When rocksalt CaO(110) surface (5.1 Å thin film) is calculated with PBE+D3(BJ) (remark: doubtful: it includes the strain energy of another functional's geometry), the γ_surf is 2.0 J m-2. When CaO (Fm-3m) is measured, the mean surface energy is 1.3 J/m².
When a sheet of Na2H6SnO6 in R-3 (2 layers) is calculated with r2SCAN+D3(BJ), the conduction band minimum below the vacuum level is 1.7 eV.